According to HSE06, B1 magnesium sulfide (anion: S) has a hydrolysis energy (forming H2S) of -0.26 eV per H₂O.

According to r2SCAN+rVV10, Tm3S4 in Cmmm (anion: S) has a hydrolysis energy (forming H2S) of -2.49 eV per H₂O.